Calculated properties

With rVV10, we obtain for a two-dimensional structure of Hf2Sn2PtSe10 (space group Cm) (2 layers) a calculated smallest direct gap of 0.802 eV.